Computed values

compound	symmetry	case	method	¹³C Fermi contact term a [MHz]	axial component b of the carbon-13 hyperfine tensor (A∥ = a + 2b) [MHz]	Voronoi spin population of the atom [electrons]
4H-SiC	P63mc	B on Si's site next to Ge on Si's site, 4H polytype, charge 0, spin 1/2, on the hexagonal site of Si and the hexagonal site of Si, about C1 symmetry, nucleus: C with 4 Si at 1.89 to 1.90 Å, 2.96 Å from the atom with the most spin	DD-PBE0 on HSE06 geometries	11.4	6.46	0.057